Relaxed structures from a DFT study of interstitial Be at the B core of the 90° Shockley partial in BAs (F-43m)

They can include metastable forms and reference structures, such as a clean host or a free molecule. Learned potentials proposed many of the starting structures, and made any amorphous part.

The defect in the dipole's cell (As288B288Be), relaxed in r2SCAN:
577
Lattice="16.5858 -16.6472 0.0114 18.557 16.6472 -0.0169 0 0 13.5337" pbc="T T T"
As 17.328 -14.201 0.032
B 19.234 -13.484 0.023
As 13.286 -11.449 0.019
As 19.149 -11.413 0.018
B 15.236 -10.739 0.022
B 21.063 -10.69 0.01
As 9.28 -8.697 0.013
As 15.203 -8.657 0.018
As 21.039 -8.637 0.01
B 11.253 -7.977 0.004
B 17.16 -7.963 0.017
As 17.183 -5.887 0.018
As 22.989 -5.904 0.003
B 24.934 -5.255 0.014
B 7.257 -5.186 0.011
B 13.264 -5.183 0.014
B 19.144 -5.195 0.014
As 24.966 -3.211 0.015
As 30.652 -3.219 0.001
As 7.19 -3.095 0
As 13.348 -3.096 0.015
As 19.232 -3.123 0.018
B 26.908 -2.597 0.028
B 3.218 -2.432 0.028
B 15.36 -2.417 0.018
B 21.198 -2.436 0.01
As 21.387 -0.364 0.01
As 32.371 -0.375 0.015
As 15.582 -0.343 0.029
B 30.427 0.296 0.017
B 17.564 0.35 0.02
As 17.793 2.422 0.018
As 29.997 2.363 0.019
As 6.471 2.508 -0.002
As 12.045 2.549 0.031
B 19.783 3.114 0.016
B 31.937 3.122 0.016
B 13.989 3.173 0.018
As 14.07 5.226 0.008
As 19.888 5.189 0.012
B 27.836 5.825 -0.004
B 16.017 5.9 0.011
B 21.872 5.869 0.01
As 16.051 7.961 0.008
As 21.904 7.954 0.007
B 12.194 8.639 -0.002
B 23.875 8.643 0.004
B 17.994 8.658 0.007
As 12.188 10.677 -0.001
As 17.977 10.728 0.006
As 23.857 10.74 0.001
B 14.11 11.377 -0.006
B 19.916 11.429 0.006
As 19.84 13.504 0.01
B 15.953 14.18 0.003
As 2.995 -0.339 0.066
B 1.006 0.36 0.055
B 6.737 0.408 0.056
As 27.138 -0.593 0.158
B 11.598 0.56 0.306
B 9.945 0.517 0.968
As 10.316 -3.032 1.598
As 29.433 -0.543 1.584
As 9.275 2.617 1.552
B 7.353 5.986 1.643
As 14.407 -14.218 1.72
B 16.33 -13.499 1.721
As 16.234 -11.427 1.713
As 22.03 -11.376 1.694
B 12.253 -10.792 1.708
B 18.167 -10.725 1.71
As 12.236 -8.682 1.702
As 18.136 -8.654 1.707
As 23.928 -8.631 1.677
B 8.29 -7.981 1.706
B 14.21 -7.974 1.711
B 20.076 -7.953 1.704
B 25.873 -7.994 1.693
As 25.873 -5.966 1.697
As 8.292 -5.857 1.696
As 14.232 -5.881 1.712
As 20.098 -5.889 1.705
B 27.81 -5.326 1.71
B 16.214 -5.195 1.712
B 22.046 -5.208 1.698
B 10.282 -5.148 1.654
As 27.809 -3.306 1.723
As 4.237 -3.113 1.723
As 16.3 -3.116 1.717
As 22.119 -3.141 1.702
B 29.701 -2.567 1.688
B 24.072 -2.482 1.707
B 6.206 -2.391 1.733
B 12.397 -2.365 1.692
B 18.288 -2.425 1.712
As 18.475 -0.351 1.722
As 24.214 -0.397 1.69
B 20.466 0.337 1.71
B 26.199 0.275 1.736
B 33.244 0.345 1.714
B 14.705 0.366 1.729
As 26.735 2.299 1.71
As 14.901 2.44 1.708
As 20.737 2.406 1.706
As 3.623 2.475 1.711
B 28.868 2.967 1.696
B 16.862 3.127 1.709
B 22.776 3.071 1.702
B 5.501 3.214 1.685
B 11.176 3.29 1.708
As 28.826 5.104 1.691
As 16.964 5.198 1.703
As 22.854 5.158 1.7
As 11.193 5.31 1.698
B 24.858 5.818 1.695
B 13.137 5.93 1.698
B 18.927 5.89 1.702
As 24.876 7.939 1.692
As 13.155 7.971 1.695
As 18.964 7.966 1.7
B 15.089 8.655 1.698
B 20.925 8.658 1.698
As 15.071 10.713 1.697
As 20.908 10.741 1.699
B 16.995 11.418 1.697
B 22.866 11.446 1.697
As 16.92 13.486 1.697
B 18.832 14.199 1.7
As 18.622 16.291 1.713
As 5.981 -0.296 1.822
As 12.748 -0.292 1.765
B 3.92 0.404 1.774
Be 8.302 0.631 2.225
As 9.971 -0.365 3.182
B 9.414 -2.382 3.328
B 8.31 3.351 3.305
As 8.319 5.356 3.327
As 17.321 -14.202 3.415
B 19.229 -13.482 3.415
As 13.278 -11.457 3.4
As 19.143 -11.416 3.404
B 15.231 -10.746 3.402
B 21.062 -10.709 3.396
As 9.278 -8.697 3.396
As 15.202 -8.664 3.401
As 21.034 -8.652 3.394
B 11.249 -7.968 3.389
B 17.158 -7.967 3.399
B 22.965 -7.967 3.379
As 11.261 -5.851 3.376
As 17.183 -5.891 3.4
As 22.973 -5.926 3.388
B 24.913 -5.297 3.385
B 13.254 -5.17 3.405
B 19.143 -5.197 3.398
B 7.311 -5.136 3.399
As 24.94 -3.27 3.39
As 30.63 -3.198 3.406
As 13.318 -3.075 3.418
As 19.231 -3.125 3.4
As 7.297 -3 3.402
B 26.855 -2.604 3.401
B 3.196 -2.433 3.407
B 15.344 -2.411 3.414
B 21.196 -2.439 3.398
As 21.383 -0.366 3.411
As 32.279 -0.381 3.371
As 2.958 -0.341 3.428
B 23.367 0.29 3.419
B 30.264 0.292 3.358
B 0.976 0.359 3.415
B 17.549 0.352 3.425
As 17.793 2.424 3.402
As 23.719 2.353 3.419
As 29.965 2.367 3.378
As 12.035 2.488 3.392
As 6.436 2.613 3.407
B 25.81 2.998 3.423
B 13.984 3.144 3.397
B 19.784 3.116 3.396
B 31.919 3.111 3.384
As 25.84 5.114 3.406
As 14.065 5.21 3.39
As 19.891 5.193 3.392
B 27.835 5.826 3.388
B 16.014 5.893 3.393
B 21.878 5.875 3.389
B 10.25 5.982 3.382
As 10.253 8.006 3.384
As 16.046 7.958 3.39
As 21.912 7.965 3.387
B 12.197 8.642 3.388
B 17.99 8.656 3.391
B 23.891 8.66 3.383
As 12.187 10.674 3.391
As 17.97 10.728 3.39
As 23.886 10.771 3.383
B 14.1 11.392 3.392
B 19.909 11.427 3.389
As 19.825 13.502 3.39
B 15.935 14.184 3.385
As 26.623 -0.591 3.507
As 15.551 -0.337 3.452
B 11.865 0.407 3.458
B 6.931 0.612 3.653
B 8.618 0.58 4.419
As 9.193 2.553 4.937
B 7.357 5.979 5.046
As 14.378 -14.224 5.103
B 16.314 -13.51 5.105
As 16.224 -11.436 5.098
As 22.027 -11.37 5.098
B 12.275 -10.761 5.091
B 18.16 -10.733 5.097
As 12.25 -8.666 5.084
As 18.129 -8.661 5.093
As 23.929 -8.633 5.071
B 8.287 -7.985 5.09
B 14.218 -7.966 5.091
B 20.068 -7.965 5.088
B 25.871 -7.981 5.083
As 25.867 -5.953 5.086
As 8.291 -5.864 5.091
As 14.24 -5.88 5.091
As 20.087 -5.903 5.089
B 27.805 -5.305 5.087
B 10.279 -5.16 5.081
B 16.219 -5.195 5.092
B 22.03 -5.229 5.083
As 27.784 -3.274 5.086
As 22.093 -3.174 5.088
As 4.225 -3.125 5.086
As 10.309 -3.052 5.075
As 16.31 -3.119 5.096
B 24.038 -2.566 5.088
B 29.646 -2.501 5.089
B 6.168 -2.379 5.08
B 12.349 -2.362 5.133
B 18.295 -2.425 5.093
As 24.283 -0.544 5.094
As 18.489 -0.35 5.102
As 29.437 -0.416 5.09
As 5.824 -0.289 5.15
B 20.462 0.344 5.094
B 27.506 0.297 5.081
B 33.175 0.339 5.097
B 3.866 0.384 5.107
As 26.973 2.335 5.083
As 14.888 2.44 5.102
As 20.725 2.413 5.09
As 3.624 2.47 5.095
B 16.86 3.123 5.092
B 22.744 3.09 5.087
B 28.941 3.074 5.083
B 5.498 3.232 5.112
B 11.134 3.19 5.071
As 11.176 5.25 5.068
As 16.963 5.197 5.087
As 22.844 5.171 5.084
As 28.872 5.16 5.079
B 24.843 5.846 5.08
B 13.124 5.903 5.079
B 18.928 5.887 5.085
As 13.149 7.952 5.076
As 18.964 7.963 5.081
As 24.87 7.951 5.078
B 15.085 8.646 5.08
B 20.924 8.654 5.08
As 15.069 10.705 5.079
As 20.906 10.736 5.078
B 16.99 11.421 5.08
B 22.86 11.438 5.075
As 16.915 13.495 5.081
B 18.832 14.201 5.083
As 18.607 16.29 5.093
B 14.592 0.371 5.16
As 12.525 -0.269 5.271
As 8.67 -0.271 6.429
As 26.607 -0.588 6.649
B 9.138 -2.342 6.673
B 25.81 2.998 6.744
B 8.339 3.266 6.673
As 8.319 5.297 6.722
As 17.324 -14.205 6.796
B 19.23 -13.492 6.797
As 13.277 -11.455 6.789
As 19.145 -11.42 6.788
B 15.23 -10.744 6.791
B 21.058 -10.696 6.785
As 9.28 -8.696 6.784
As 15.2 -8.661 6.786
As 21.032 -8.646 6.781
B 11.254 -7.98 6.775
B 17.157 -7.966 6.786
B 22.963 -7.962 6.766
As 11.276 -5.876 6.764
As 17.18 -5.889 6.787
As 22.973 -5.923 6.774
B 24.913 -5.295 6.785
B 7.257 -5.181 6.778
B 13.265 -5.185 6.783
B 19.142 -5.198 6.784
As 24.94 -3.27 6.785
As 30.629 -3.2 6.774
As 7.192 -3.087 6.774
As 13.351 -3.098 6.79
As 19.227 -3.125 6.788
B 26.853 -2.601 6.769
B 3.22 -2.43 6.792
B 15.362 -2.418 6.788
B 21.193 -2.439 6.782
As 21.376 -0.366 6.779
As 32.275 -0.382 6.817
As 3.008 -0.338 6.825
As 15.583 -0.343 6.806
B 17.564 0.35 6.791
B 23.36 0.288 6.765
B 30.258 0.294 6.823
B 1.003 0.357 6.801
B 6.743 0.407 6.831
As 17.793 2.422 6.787
As 23.717 2.352 6.756
As 29.965 2.368 6.792
As 6.485 2.5 6.778
As 12.066 2.558 6.802
B 19.782 3.114 6.785
B 31.919 3.112 6.785
B 14.001 3.181 6.782
As 25.839 5.115 6.756
As 14.077 5.231 6.777
As 19.888 5.19 6.779
B 27.835 5.826 6.769
B 16.021 5.906 6.776
B 21.873 5.87 6.778
B 10.247 5.956 6.756
As 10.25 7.988 6.758
As 16.053 7.967 6.773
As 21.904 7.955 6.774
B 12.194 8.635 6.764
B 23.875 8.645 6.772
B 17.995 8.662 6.772
As 12.185 10.669 6.761
As 17.976 10.733 6.77
As 23.859 10.743 6.77
B 14.098 11.389 6.764
B 19.916 11.432 6.771
As 19.84 13.507 6.772
B 15.933 14.182 6.775
B 11.606 0.575 7.073
B 9.954 0.575 7.761
As 9.327 2.548 8.3
As 23.93 -8.637 8.448
B 10.279 -5.135 8.422
As 27.809 -3.305 8.448
As 10.309 -3.014 8.368
B 26.2 0.274 8.428
B 7.357 5.978 8.414
As 14.408 -14.219 8.484
B 16.331 -13.501 8.485
As 16.234 -11.429 8.48
As 22.036 -11.386 8.463
B 12.253 -10.793 8.48
B 18.168 -10.726 8.478
As 12.236 -8.683 8.472
As 18.136 -8.655 8.476
B 8.289 -7.976 8.475
B 14.21 -7.974 8.479
B 20.076 -7.953 8.473
B 25.874 -7.995 8.465
As 25.874 -5.967 8.469
As 14.232 -5.88 8.481
As 20.097 -5.889 8.475
As 8.291 -5.849 8.466
B 27.81 -5.326 8.461
B 16.213 -5.195 8.481
B 22.046 -5.207 8.468
As 4.244 -3.108 8.486
As 16.3 -3.115 8.488
As 22.118 -3.14 8.474
B 29.702 -2.57 8.492
B 24.072 -2.483 8.468
B 6.199 -2.368 8.497
B 12.389 -2.356 8.458
B 18.288 -2.424 8.483
As 18.474 -0.35 8.492
As 24.214 -0.398 8.49
As 12.732 -0.285 8.542
B 20.465 0.338 8.486
B 33.249 0.345 8.47
B 3.967 0.381 8.533
B 14.694 0.366 8.502
As 26.735 2.299 8.457
As 14.899 2.441 8.477
As 20.736 2.407 8.476
As 3.635 2.459 8.477
B 28.868 2.967 8.472
B 16.86 3.127 8.477
B 22.775 3.071 8.474
B 5.508 3.204 8.458
B 11.175 3.314 8.458
As 28.826 5.104 8.467
As 16.964 5.198 8.469
As 22.853 5.159 8.468
As 11.204 5.318 8.462
B 24.858 5.819 8.467
B 13.142 5.94 8.464
B 18.927 5.891 8.469
As 24.876 7.941 8.462
As 13.16 7.976 8.461
As 18.965 7.966 8.465
B 15.092 8.66 8.462
B 20.925 8.66 8.464
As 15.074 10.715 8.46
As 20.909 10.743 8.464
B 16.997 11.42 8.462
B 22.865 11.451 8.462
As 16.923 13.487 8.461
B 18.836 14.2 8.46
As 18.632 16.291 8.461
As 29.44 -0.546 8.603
As 6.029 -0.268 8.623
As 9.849 -0.242 9.791
As 27.155 -0.593 9.995
B 8.34 3.292 10.017
B 22.976 -7.955 10.145
As 11.258 -5.844 10.141
B 26.91 -2.596 10.143
B 9.399 -2.303 10.065
As 12.025 2.484 10.144
As 8.328 5.313 10.081
B 10.249 5.977 10.145
As 23.886 10.776 10.149
As 17.33 -14.202 10.177
B 19.237 -13.484 10.174
As 13.287 -11.452 10.169
As 19.15 -11.416 10.168
B 15.237 -10.741 10.17
B 21.069 -10.706 10.16
As 9.278 -8.695 10.165
As 15.205 -8.661 10.168
As 21.042 -8.646 10.16
B 11.247 -7.964 10.157
B 17.161 -7.964 10.167
As 17.185 -5.889 10.168
As 22.99 -5.907 10.156
B 24.935 -5.257 10.154
B 13.251 -5.165 10.172
B 19.145 -5.194 10.167
B 7.307 -5.12 10.165
As 24.967 -3.21 10.159
As 30.656 -3.218 10.179
As 13.312 -3.069 10.182
As 19.235 -3.123 10.17
As 7.297 -2.981 10.159
B 3.2 -2.434 10.169
B 15.34 -2.409 10.181
B 21.2 -2.435 10.169
As 21.392 -0.364 10.178
As 32.38 -0.374 10.171
As 2.973 -0.341 10.179
As 15.546 -0.335 10.219
B 23.374 0.283 10.214
B 30.435 0.296 10.166
B 1 0.358 10.167
B 11.786 0.399 10.213
B 17.547 0.353 10.195
As 23.723 2.348 10.186
As 17.79 2.424 10.171
As 29.999 2.363 10.151
As 6.462 2.568 10.159
B 25.817 2.98 10.187
B 13.973 3.144 10.164
B 19.783 3.116 10.165
B 31.938 3.119 10.152
As 25.844 5.105 10.175
As 14.063 5.21 10.155
As 19.89 5.193 10.16
B 27.836 5.826 10.159
B 16.012 5.892 10.159
B 21.877 5.876 10.157
As 10.253 8.001 10.152
As 16.047 7.956 10.154
As 21.912 7.966 10.154
B 12.196 8.647 10.153
B 17.991 8.654 10.156
B 23.89 8.664 10.151
As 12.191 10.682 10.152
As 17.973 10.726 10.154
B 14.113 11.379 10.163
B 19.91 11.426 10.154
As 19.831 13.501 10.153
B 15.957 14.181 10.156
B 6.922 0.574 10.449
B 8.565 0.583 11.133
As 9.184 2.533 11.691
As 12.251 -8.664 11.849
As 23.937 -8.634 11.832
B 25.875 -7.971 11.848
B 22.04 -5.213 11.849
B 10.273 -5.139 11.838
As 10.297 -3.019 11.811
B 6.158 -2.374 11.848
B 27.586 0.267 11.847
As 26.986 2.302 11.85
B 28.954 3.062 11.85
B 5.507 3.227 11.849
B 11.121 3.181 11.829
As 11.174 5.242 11.831
As 28.878 5.153 11.845
B 24.845 5.841 11.847
B 13.12 5.903 11.844
B 7.365 5.97 11.794
As 24.871 7.95 11.844
As 13.148 7.953 11.843
As 18.963 7.961 11.848
B 15.088 8.637 11.847
B 20.923 8.653 11.847
As 15.078 10.691 11.846
As 20.904 10.734 11.844
B 16.999 11.414 11.847
B 22.857 11.437 11.842
As 16.933 13.486 11.848
B 18.847 14.199 11.85
As 14.405 -14.221 11.87
B 16.33 -13.502 11.869
As 16.234 -11.429 11.864
As 22.033 -11.374 11.858
B 12.279 -10.759 11.857
B 18.168 -10.726 11.86
As 18.135 -8.656 11.858
B 8.287 -7.98 11.856
B 14.219 -7.964 11.857
B 20.075 -7.957 11.852
As 8.29 -5.858 11.852
As 14.24 -5.878 11.856
As 20.096 -5.895 11.855
As 25.879 -5.935 11.852
B 27.819 -5.293 11.853
B 16.219 -5.194 11.859
As 27.818 -3.259 11.853
As 22.119 -3.159 11.855
As 4.223 -3.128 11.853
As 16.309 -3.118 11.861
B 24.057 -2.496 11.855
B 29.693 -2.505 11.856
B 12.338 -2.355 11.896
B 18.294 -2.423 11.86
As 24.366 -0.476 11.862
As 29.585 -0.402 11.857
As 5.791 -0.289 11.919
As 18.492 -0.35 11.868
B 20.466 0.343 11.86
B 33.283 0.345 11.864
B 3.844 0.379 11.886
B 14.575 0.372 11.924
As 14.878 2.439 11.866
As 20.728 2.413 11.857
As 3.627 2.468 11.855
B 16.853 3.122 11.861
B 22.75 3.09 11.854
As 16.96 5.196 11.853
As 22.845 5.17 11.85
B 18.926 5.886 11.852
As 18.664 16.295 11.858
As 12.494 -0.268 12.009
As 8.663 -0.297 13.13
B 9.14 -2.356 13.444
B 8.322 3.273 13.415
B 22.974 -7.95 13.526
As 11.274 -5.87 13.521
B 23.367 0.283 13.504
As 23.722 2.348 13.523
B 25.816 2.98 13.514
As 25.844 5.105 13.519
As 8.315 5.305 13.482
B 10.246 5.953 13.518
As 10.251 7.989 13.523
